compound & space group & functional & remark & resistivity at 300 K [μΩ cm] \\
\hline
SnIn2Pt2 & P-3m1 & GGA-PBEsol & - & 24.2 \\
ZnRhSr & P4/nmm & GGA-PBEsol & - & 16.2 \\
V2RhC & P63/mmc & GGA-PBEsol & - & 21.6 \\
Sc4As3Te & Cmmm & r²SCAN & - & 18.9 \\
InSr3O & Pm-3m & GGA-PBEsol & - & 88.5 \\
MoV5Si2 & P-4m2 & GGA-PBEsol & doubtful & 158.7 \\
BaSrAgGe & R3m & r²SCAN & doubtful & 87.0 \\
ordered Ta0.25Nb0.75Mo & Pmmm & GGA-PBEsol & - & 4.4 \\